First-principles data

Task: estimate the LDA result for SnGeTe2 in R-3m (+1.2% biaxial strain in the (0001) plane).
Answer: lowest ω$_{opt}$(Γ) (< 0 if imaginary) -54.64 cm^-1

Q: What does CHGNet 0.3.0 (machine-learned potential) give for C$_{2}$Si in P3m1, no. 156 ((0001) biaxial strain, ε = -3.6%)?
A: The lowest ω$_{opt}$(Γ) (< 0 if imaginary) is 201.4 cm^-1.

Q: What does PBE+D3(BJ) give for K$_{3}$Cl$_{2}$Br in I4/mmm, no. 139?
A: The lowest ω$_{opt}$(Γ) (< 0 if imaginary) is 39.63 cm^-1.

Q: What does PBEsol give for wurtzite MgO in P63mc (+1.6% uniaxial strain along [0001])?
A: The lowest ω$_{opt}$(Γ) (< 0 if imaginary) is 182.6 cm^-1.

Task: estimate the rev-vdW-DF2 result for L10 AuCu in P4/mmm, no. 123.
Answer: lowest ω$_{opt}$(Γ) (< 0 if imaginary) 145.3 cm^-1

Q: What does PBE+D3(BJ) give for Hf$_{2}$SSe$_{3}$ in P3m1, no. 156?
A: The lowest ω$_{opt}$(Γ) (< 0 if imaginary) is 23.68 cm^-1.

Task: estimate the PBEsol result for MoSb in P$\bar{6}$m2, no. 187.
Answer: lowest ω$_{opt}$(Γ) (< 0 if imaginary) 237.2 cm^-1

Q: What does PBE give for geikielite (magnesium titanate)?
A: The lowest ω$_{opt}$(Γ) (< 0 if imaginary) is 215.6 cm^-1, the mean high-frequency relative permittivity is 4.701, the isotropically averaged refractive index n(λ → ∞) is 2.168 and the double refraction (n$_{e}$ − n$_{o}$) is -0.305.
Measurements on it find a refractive index of 2.19 (geikielite (hexagonal), mean index).

Q: What does PET-MAD-S 1.6 (machine-learned potential) give for AlCu in P-6m2 (+2% uniaxial strain along [1-100], other dimensions held)?
A: The lowest ω$_{opt}$(Γ) (< 0 if imaginary) is 180.0 cm^-1.

Q: What does PET-OMAD-S (machine-learned potential) give for Ga$_{3}$AlPBi$_{3}$ in Cm, no. 8?
A: The lowest ω$_{opt}$(Γ) (< 0 if imaginary) is 24.90 cm^-1.

Q: What does EAM (force field) give for TiCuAl$_{2}$ in P4/mmm, no. 123 (remark: doubtful: it relaxed to a cell whose proportions differ from the given one's by over 8%)?
A: The lowest ω$_{opt}$(Γ) (< 0 if imaginary) is 138.4 cm^-1.

Q: What does r2SCAN+rVV10 give for graphite (carbon) in P6$_{3}$/mmc, no. 194 (under +1.12% shear between [1$\bar{1}$00] and [11$\bar{2}$0])?
A: The lowest ω$_{opt}$(Γ) (< 0 if imaginary) is 49.12 cm^-1.

Task: estimate the r²SCAN result for anatase-type zirconia.
Answer: lowest ω$_{opt}$(Γ) (< 0 if imaginary) 134.0 cm^-1, mean high-frequency relative permittivity 4.122, isotropically averaged refractive index n(λ → ∞) 2.030 and double refraction (n$_{e}$ − n$_{o}$) -0.037
Experimentally, ZrO2 (phase not stated) has an electronic permittivity of 4.8 (from refractive index squared), a refractive index of 2.19 (average index) and a size of the birefringence of 0.07.

Task: estimate the LDA result for a two-dimensional structure of SnBiSbTe$_{4}$.
Answer: lowest ω$_{opt}$(Γ) (< 0 if imaginary) 31.09 cm^-1

Task: estimate the PBE result for CoAl3 in P4/mmm.
Answer: lowest ω$_{opt}$(Γ) (< 0 if imaginary) 93.47 cm^-1

Q: What does PBE give for L10 NiFe in P4/mmm, no. 123?
A: The lowest ω$_{opt}$(Γ) (< 0 if imaginary) is 190.6 cm^-1.

Task: estimate the MACE-MPA-0 (machine-learned potential) result for Mg$_{2}$STe in P3m1, no. 156.
Answer: lowest ω$_{opt}$(Γ) (< 0 if imaginary) 66.83 cm^-1

Task: estimate the MACE-MPA-0 (machine-learned potential) result for Ge$_{2}$BiSb$_{3}$S$_{8}$ in C222, no. 21.
Answer: lowest ω$_{opt}$(Γ) (< 0 if imaginary) -173.9 cm^-1

Task: estimate the MACE-MPA-0 (machine-learned potential) result for Ta$_{6}$HfSiC$_{4}$ in P$\bar{6}$m2, no. 187.
Answer: lowest ω$_{opt}$(Γ) (< 0 if imaginary) 33.75 cm^-1

Q: What does MACE-MPA-0 (machine-learned potential) give for Mg$_{2}$CuZnO$_{4}$ in P4/mmm, no. 123?
A: The lowest ω$_{opt}$(Γ) (< 0 if imaginary) is 137.8 cm^-1.

Q: What does PET-OMat-S (machine-learned potential) give for tin triphosphide in R$\bar{3}$m, no. 166 (+4.5% strain applied along the [0001] axis)?
A: The lowest ω$_{opt}$(Γ) (< 0 if imaginary) is 72.60 cm^-1.

Task: estimate the LDA result for MnSe in P63/mmc (remark: not the ground state; doubtful).
Answer: lowest ω$_{opt}$(Γ) (< 0 if imaginary) 142.1 cm^-1

Q: What does PBEsol give for aluminum niobate in Pnc2, no. 30?
A: The lowest ω$_{opt}$(Γ) (< 0 if imaginary) is 144.4 cm^-1.

Task: estimate the PET-OMat-S (machine-learned potential) result for Co$_{3}$Ni$_{2}$Si$_{10}$ in Immm, no. 71.
Answer: lowest ω$_{opt}$(Γ) (< 0 if imaginary) 90.34 cm^-1